Formula & Space group & Method & Result \\
\hline
ZnKAs & P6_3/mmc, hexagonal & DFT-r2SCAN & valence-band DOS effective mass 1.128 m₀; splitting between the top two valence bands at the VBM 0.00 eV \\
Tl2CuScCl6 & Fm-3m & DFT-r2SCAN & valence-band DOS effective mass 13.599 m₀; splitting between the top two valence bands at the VBM 0.00 eV; ⟨m*⟩(heavier carrier)/⟨m*⟩(lighter carrier) 1.00; larger of the average electron and hole effective masses 2.32 m₀ \\
beta-Cu2BaS2 & - & DFT-PBE & valence-band DOS effective mass 5.134 m₀; splitting between the top two valence bands at the VBM 0.00 eV \\
LiBaAs & P-6m2 & r2SCAN+rVV10 & valence-band DOS effective mass 0.573 m₀; splitting between the top two valence bands at the VBM 0.51 eV; electron–hole directional contrast 1.7; larger of the average electron and hole effective masses 0.28 m₀ \\
ScTl2NaBr6 & Fm-3m, cubic & DFT-r2SCAN & valence-band DOS effective mass 8.045 m₀; splitting between the top two valence bands at the VBM 0.50 eV; ⟨m*⟩(heavier carrier)/⟨m*⟩(lighter carrier) 1.93; larger of the average electron and hole effective masses 3.08 m₀ \\
GaAlTeO6 & P312 & DFT-PBE & valence-band DOS effective mass 14.08 m₀; splitting between the top two valence bands at the VBM 0.56 eV \\
BP & R3m, rhombohedral & DFT-r2SCAN & valence-band DOS effective mass 0.737 m₀; splitting between the top two valence bands at the VBM 0.00 eV \\
SrLiSb & P-6m2, hexagonal & DFT-r2SCAN & valence-band DOS effective mass 1.48 m₀; splitting between the top two valence bands at the VBM 0.00 eV \\
PbLi2O2 & P-3m1, trigonal & DFT-PBE & valence-band DOS effective mass 2.291 m₀; splitting between the top two valence bands at the VBM 1.07 eV \\
LiHg2S2I & Cmc21 & DFT-r2SCAN & valence-band DOS effective mass 0.893 m₀; splitting between the top two valence bands at the VBM 0.15 eV \\